DFT results

| Formula | Space group | Case | Method | Result |
|---|---|---|---|---|
| Ba$_2$AlNbO$_6$ | Fm-3m | - | HSE06+BSE | binding energy E$_b$ of the lowest-energy direct exciton 0.787 eV; n$_{BSE}$(589 nm) 2.263 |
| Pt$_2$Au$_3$ | R-3m | +1% biaxial strain in the (0001) plane | optB86b-vdW | calculated band gap E$_g$ 0.00 eV |
| Cs$_2$ZrCl$_6$ | P-3m1 | +1% uniaxial strain along [1-100] | GGA-PBEsol | E$_{strained}$ − E$_{unstrained}$ 0.220 meV per atom; σ (uniaxial, tension positive) 0.231 GPa |
| HfTiN$_2$S | I4mm | -0.5% biaxial strain in the (001) plane | HSE06 hybrid DFT | calculated band gap E$_g$ 1.74 eV |